Computed values

According to DFT (r2SCAN), GeTiO4 [C2] (on the lattice of GeSiO4) has an electron band mass of 1.79 m_0.
At the DFT (r2SCAN) level, ordered Sn₀.₅Ge₀.₅Si₂N₄ [Pm] (+1% strain along [100], no Poisson relaxation) shows an electron band mass of 0.43 m_0.
At the DFT (r2SCAN) level, C₉H₉ClO₃ [P2₁] (under 1 GPa) (remark: doubtful) shows an electron band mass of 5.80 m_0.
At the DFT (PBEsol) level, Mn2RuC6As6 [P-31m] (remark: not the ground state; doubtful: the gap is so narrow that the bands may be inverted) shows an electron band mass of 0.53 m_0.
At the DFT (PBEsol) level, BeCd₃S₄ [I4̄2m] (+2% strain along [110], no Poisson relaxation) shows an electron band mass of 0.17 m_0.
According to DFT-LDA, CaSnC₂O₆ [R3̄] ((0001) plane strained biaxially by -1.5%) has an electron band mass of 1.06 m_0.
According to DFT (r2SCAN), NaLaZr2O6 [R3] (-0.75% uniaxial strain along [1-100]) has an electron band mass of 1.57 m_0.
According to optPBE-vdW, In₂Al₄As₃P₃ [P3m1] has an electron band mass of 0.35 m_0.
At the DFT (PBEsol) level, BiTlF6 [Fm-3m] shows an electron band mass of 0.40 m_0.
According to hybrid DFT (HSE06), MnS (manganese sulfide) [I4̄m2] has an electron band mass of 0.93 m_0.
According to GLLB-SC, WAlO₄ [C2/m] (remark: doubtful) has an electron band mass of 4.29 m_0.
At the hybrid DFT (HSE06) level, Sr₂AlNbO₆ (strontium aluminum niobate) [Fm3̄m] (uniaxially strained by +2.4% along [111]) (remark: doubtful: the result may have an error that comes from the set-up or the analysis) shows an electron band mass of 0.88 m_0.
According to r2SCAN+D3(BJ), N (nitrogen) [P1̄] has an electron band mass of 1.35 m_0.
According to PBEsol+SOC, MgNa₂SnSe₄ [I4̄] (same cell size and shape as MgAg₂SnSe₄) has an electron band mass of 0.26 m_0.
According to DFT (r2SCAN), Hg₂Zn₅S₇ [I4̄m2] ((001) plane strained biaxially by -3%) has an electron band mass of 0.19 m_0.
According to HSE06+D3(BJ), C₆H₆N₂O₂Te [P1̄] (under 2 GPa) (remark: doubtful) has an electron band mass of 2.38 m_0.